DFT results

When tetragonal ordered BeZn0.5Cd0.5Se2 [I-4] is calculated with HISS, the calculated band gap is 3.70 eV.